Calculated properties

TiNi7 (space group P-6m2) / r²SCAN / compression modulus 211 GPa
monoclinic Li$_{3}$NbO$_{4}$ (space group C2/m) / PBEsol / compression modulus 99 GPa